We ran RPBE on a single Fe adatom at a B step (with a triangular microfacet) of Pd(111) (remark: the same calculation in r2SCAN+rVV10 missed its lab check on barriers; the adatom is metastable, as it's lower once it enters or rearranges the surface; the slab's magnetism may be an artefact) and found that its energy barrier for adatom hops across the upper terrace is 0.120 eV, its activation energy for adatom hopping along the foot of the step is 0.318 eV, its activation energy for hopping down over the step edge, starting at the upper edge is 0.707 eV, its additional step-edge barrier for hopping down, taken as descent saddle energy minus terrace saddle energy is 0.619 eV, its descent saddle-point energy for the exchange mechanism, relative to the upper-edge adsorption site is 0.068 eV and its Ehrlich–Schwoebel barrier for exchange (step-descent saddle energy minus terrace saddle energy) is -0.021 eV.